DFT results

## gallium zinc oxide (amorphous, 2 Ga per 1 Zn), O vacancy (charge +1; the missing O was bonded to 3 Ga; nearest metals Ga at 1.6 Å, Ga at 1.9 Å, Ga at 2.1 Å, Zn at 3.2 Å and Ga at 3.2 Å)
LAK on r2SCAN geometries results
remark: not checked against measurements; a learned potential made the glass; this form is never the stable one in HSE06
root-mean-square width of the entire electron spin resonance spectrum arising from indium, gallium and hydrogen hyperfine interactions: 77.6 mT
second-moment width √M2 of the full In, Ga and H ESR hyperfine envelope omitting the nucleus with the largest share of M2: 53.5 mT
fractional spin participation ratio in a supercell of approximately 170 atoms: 0.045

## amorphous InGaZnO4, O vacancy holding two H (charge +1; as two H on metals; the missing O was bonded to 1 Ga and 3 Zn; nearest metals Zn at 1.8 Å, Zn at 1.9 Å, Zn at 2.6 Å, Ga at 3.1 Å and In at 3.4 Å)
LAK on r2SCAN geometries results
remark: not checked against measurements; a learned potential made the glass; the structure isn't a minimum in HSE06; this form is never the stable one in HSE06
root-mean-square width of the entire electron spin resonance spectrum arising from indium, gallium and hydrogen hyperfine interactions: 16.2 mT
second-moment width √M2 of the full In, Ga and H ESR hyperfine envelope omitting the nucleus with the largest share of M2: 10.2 mT
fractional spin participation ratio in a supercell of approximately 170 atoms: 0.056

## indium gallium oxide (amorphous, 1 In per 1 Ga), O vacancy (charge +1; the missing O was bonded to 3 Ga; nearest metals Ga at 1.9 Å, Ga at 2.1 Å, Ga at 2.3 Å, Ga at 3.3 Å and In at 3.4 Å)
LAK on r2SCAN geometries results
remark: not checked against measurements; a learned potential made the glass; the structure isn't a minimum in HSE06; it may ionize in a larger cell; this form is never the stable one in HSE06
root-mean-square width of the entire electron spin resonance spectrum arising from indium, gallium and hydrogen hyperfine interactions: 71.2 mT
second-moment width √M2 of the full In, Ga and H ESR hyperfine envelope omitting the nucleus with the largest share of M2: 21.5 mT
fractional spin participation ratio in a supercell of approximately 180 atoms: 0.045

## gallium zinc oxide (amorphous, 5 Ga per 1 Zn), O vacancy holding one H (charge 0; as H on metal; the missing O was bonded to 3 Ga; nearest metals Ga at 1.7 Å, Ga at 1.8 Å, Ga at 2.0 Å, Ga at 3.2 Å and Ga at 3.5 Å)
r²SCAN results
remark: not checked against measurements; a learned potential made the glass; this form is never the stable one in HSE06
root-mean-square width of the entire electron spin resonance spectrum arising from indium, gallium and hydrogen hyperfine interactions: 97.2 mT
second-moment width √M2 of the full In, Ga and H ESR hyperfine envelope omitting the nucleus with the largest share of M2: 24.6 mT
fractional spin participation ratio in a supercell of approximately 170 atoms: 0.040